formula	space group	system	functional	remark	E_ads(H) from HSE06 [eV]
Ag2BeSiTe4	No. 82	(1 1 0) facet	the study of adsorption in HSE06 (starting from r2SCAN+rVV10's structures)	at this coverage	0.40